Nb_Pd in a-Pd80Si20, site average by RPBE on r2SCAN geometries (remark: not checked against measurements; a learned potential made the glass; some hops differ from the host atom's; sites were chosen for an easy hop of the host's atom) → binding energy to a neighbouring Pd vacancy (positive if they attract) -0.13 eV
Y_Pd in a-Pd80Si20, site average by PBEsol on r2SCAN geometries (remark: not checked against measurements; a learned potential made the glass; only 1 site gave a value; sites were chosen for an easy hop of the host's atom) → binding energy to a neighbouring Pd vacancy (positive if they attract) 0.69 eV